First-principles data

## Ti2ZnMgO6 [R3, rhombohedral]
LDA+U results
remark: doubtful: it includes the strain energy of another functional's geometry
ΔE_mix vs. R-3 ZnTiO3 and R-3 MgTiO3: -2.942 meV atom⁻¹